DFT results

| formula | case | functional | remark | result |
|---|---|---|---|---|
| Zr5Pb3/SiGe(110) Schottky contact | - | r2SCAN | - | specific interface energy γ_i -0.20 J/m2 |
| interface between iridium(111) and quartz-type silica(0001) | - | r2SCAN+rVV10 | this method failed a lab check: a work of adhesion's change between two substrates | interfacial cleavage energy 0.37 J/m2; adhesion work (no more than twice the surface energy of the metal) 0.37 J/m2; Young contact angle θ_Y 151 deg |
| crystalline ScWN2/a-ZrO2, interfacial oxygen 4.5 nm⁻² | - | r2SCAN | a learned potential made the glass; this method failed its lab check | EWF 4.510 eV |
| barium/aluminum phosphide (001) Schottky contact | - | r2SCAN with HSE06 band edges | this method failed a lab check: a barrier's change between two contacts on one III–V crystal; this method failed a lab check: a barrier's change between two nitrides or other such compounds on Si or Ge | electron barrier height 0.66 eV; hole barrier height 1.60 eV |
| CoMg/a-HfO2 | - | r2SCAN with HSE06 band edges | a learned potential made the glass; doubtful | hole barrier height 4.647 eV |
| tetragonal SrCu2O2(100) grown on orthorhombic yttrium orthoferrite (110) | - | r2SCAN+rVV10 | - | work of separation (WoS) 1.46 J/m2; shortest interatomic distance across the interface 1.85 Å; potential step due to the interface dipole -1.25 eV |
| InP0.875Sb0.125/AlP0.3125Sb0.6875 on InP(001) | - | HSE06 + SOC | - | conduction-band offset (AlP0.3125Sb0.6875 minus InP0.875Sb0.125) 0.660 eV; valence-band offset (InP0.875Sb0.125 minus AlP0.3125Sb0.6875) -0.236 eV; calculated E_g(InP0.875Sb0.125) 0.925 eV; calculated E_g(AlP0.3125Sb0.6875) 1.349 eV |
| Cu3Au(111) on HfO2(001) (baddeleyite structure) | - | r2SCAN+rVV10 with HSE06 band edges | - | electron barrier height 1.89 eV |
| Pm-3m RuAl(111) on Fm-3m ZrO2(111) | - | r2SCAN+rVV10 | this method failed a lab check: work of separation | work of separation (WoS) 1.85 J/m2 |
| Ge-doped TiSi(111)/Si(001) interface (Ge on Si site) | 1.12·10¹⁴ at./cm² | HSE06 | an idealized interface; the same calculation in r2SCAN failed its lab check | segregation energy relative to bulk silicon -0.13 eV; interfacial segregation energy relative to bulk TiSi -0.47 eV; E(impurity in TiSi) − E(impurity in Si) 0.35 eV; Schottky barrier height change for electrons relative to the clean interface -0.02 eV |
| cubic zirconia(110) (distorted by relaxation) grown on tetragonal molybdenum dioxide (100) | - | r2SCAN+rVV10 | this method missed its lab check | film ε_∞,zz (z along the surface normal) 5.30 |
| trigonal praseodymium oxyselenide (0001)/orthorhombic aluminum titanate (010) interface | - | r2SCAN+rVV10 with HSE06 band edges | 4f levels left out | valence-band offset (Pr2O2Se minus Al2TiO5) 2.70 eV; conduction-band offset (Pr2O2Se minus Al2TiO5) 0.98 eV |
| tetragonal InGaP2(001) [zincblende (100)]/tetragonal copper tungsten sulfide (001) interface | - | r2SCAN+rVV10 with HSE06 band edges | - | valence-band offset (InGaP2 minus Cu2WS4) 1.64 eV; conduction-band offset (InGaP2 minus Cu2WS4) 1.12 eV |
| trigonal BaMg2P2(0001) grown on hexagonal barium aluminate (0001) | - | r2SCAN+rVV10 | - | work of separation (WoS) 1.67 J/m2; shortest interatomic distance across the interface 2.00 Å; potential step due to the interface dipole 1.18 eV |
| Au on GaSb(001) | - | r2SCAN | - | specific interface energy γ_i 0.48 J/m2 |
| largely disordered LaTi/a-Al2O3 | - | r2SCAN | a learned potential made the glass; this method failed its lab check | EWF 3.454 eV |